Computed values

* gaseous ZrO, name: zirconium monoxide: ωB97M-V//ωB97X-D3(BJ) (remark: a ground state's spin is unsure; spin-contaminated) adiabatic ionization energy 6.68 eV
* gaseous ZrO2, name: zirconium dioxide: r²SCAN-D4//ωB97X-D3(BJ) adiabatic ionization energy 8.90 eV
* gaseous BCl2(NSi2H6), name: dichloro(disilylamino)borane: PBE0-D3(BJ)//ωB97X-D3(BJ) (remark: not checked against measurements) adiabatic ionization energy 9.54 eV
* gaseous BMe2(NHMe), name: dimethyl(methylamino)borane: B2GP-PLYP-D3(BJ)//ωB97X-D3(BJ) (remark: not checked against measurements) adiabatic ionization energy 8.97 eV
* gaseous CuFCl, name: chlorofluorocopper: PBE0-D3(BJ)//ωB97X-D3(BJ) (remark: not checked against measurements; a ground state's spin is unsure) adiabatic ionization energy 11.56 eV
* gaseous Al(OtBu), name: (tert-butoxo)aluminium: ωB97M-V//ωB97X-D3(BJ) (remark: not checked against measurements) adiabatic ionization energy 8.60 eV
* gaseous W(NO), name: nitrosyltungsten: B2GP-PLYP-D3(BJ)//ωB97X-D3(BJ) (remark: not checked against measurements; a ground state's spin is unsure; spin-contaminated) adiabatic ionization energy 8.02 eV
* gaseous GeH2(SMe), name: dihydrido(methanethiolato)germanium: ωB97M-V//ωB97X-D3(BJ) (remark: not checked against measurements) adiabatic ionization energy 7.00 eV
* gaseous Cr(CO)6, name: hexacarbonylchromium: PBE0-D3(BJ)//ωB97X-D3(BJ) (remark: the double hybrid and the other functionals disagree) adiabatic ionization energy 8.28 eV
* gaseous SiCl3, name: silicon trichloride: r²SCAN-D4//ωB97X-D3(BJ) adiabatic ionization energy 7.98 eV
* gaseous GeH(iBu), name: hydrido(isobutyl)germanium: ωB97M-V//ωB97X-D3(BJ) (remark: not checked against measurements) adiabatic ionization energy 7.87 eV
* gaseous RhOCl2, name: dichlorooxorhodium: PBE0-D3(BJ)//ωB97X-D3(BJ) (remark: not checked against measurements; a ground state's spin is unsure) adiabatic ionization energy 10.34 eV
* gaseous WF5(NEtMe), name: (ethylmethylamido)pentafluorotungsten: ωB97M-V//ωB97X-D3(BJ) (remark: not checked against measurements; the ion is at best metastable) adiabatic ionization energy 9.04 eV
* gaseous ZnMe(NMe2), name: (dimethylamido)(methyl)zinc: B2GP-PLYP-D3(BJ)//ωB97X-D3(BJ) (remark: not checked against measurements; a structure keeps a stray imaginary mode) adiabatic ionization energy 7.33 eV
* gaseous CH3CH2PO2OH: ωB97M-V//ωB97X-D3(BJ) (remark: not checked against measurements) adiabatic ionization energy (the cation is rearranged) 7.34 eV
* gaseous Co(MeCp)2, name: bis(methylcyclopentadienyl)cobalt: B2GP-PLYP-D3(BJ)//ωB97X-D3(BJ) (remark: this method's mean absolute error is over its lab check's limit; the double hybrid and the other functionals disagree) adiabatic ionization energy 4.14 eV
* gaseous MoF5, name: molybdenum pentafluoride: CCSD(T)//ωB97X-D3(BJ) (remark: not checked against measurements) adiabatic ionization energy 10.10 eV, vertical electron affinity 2.70 eV, adiabatic electron affinity 3.36 eV
* gaseous InH2(CO), name: carbonyldihydridoindium: ωB97M-V//ωB97X-D3(BJ) (remark: not checked against measurements) adiabatic ionization energy 6.30 eV
* gaseous Fe(CO)2, name: dicarbonyliron: r²SCAN-D4//ωB97X-D3(BJ) adiabatic ionization energy 6.64 eV
* gaseous i-C3F7, name: heptafluoroisopropyl radical: ωB97M-V//ωB97X-D3(BJ) adiabatic ionization energy 9.92 eV, adiabatic electron affinity 2.58 eV
* gaseous IrClBr, name: bromochloroiridium: r²SCAN-D4//ωB97X-D3(BJ) (remark: not checked against measurements; a ground state's spin is unsure) adiabatic ionization energy 9.54 eV
* gaseous PdI, name: palladium monoiodide: B2GP-PLYP-D3(BJ)//ωB97X-D3(BJ) (remark: not checked against measurements; includes a large, rough spin-orbit shift; a ground state's spin is unsure) adiabatic ionization energy 8.68 eV
* gaseous ReO2(OH), name: hydroxodioxorhenium: B2GP-PLYP-D3(BJ)//ωB97X-D3(BJ) (remark: not checked against measurements) adiabatic ionization energy 9.38 eV, vertical electron affinity 1.04 eV, adiabatic electron affinity 1.69 eV, anion vertical detachment energy 2.28 eV
* gaseous SnCl3(NEtMe), name: trichloro(ethylmethylamido)tin: ωB97M-V//ωB97X-D3(BJ) (remark: not checked against measurements; the ion is at best metastable) adiabatic ionization energy 8.19 eV